Computed values

compound, space group, system, functional, remark, shortest H-B interatomic distance [Å], d(H–nearest occupied ideal B site) [Å], distance from H to the nearest Ta vacancy [Å]
B2Ta, "P6/mmm, No. 191", "H at a vacancy trap on the Ta sublattice, H next to 1 B", DFT (r2SCAN), "the real crystal is probably full of vacancies, unlike this ideal one", 1.35, 1.41, 1.5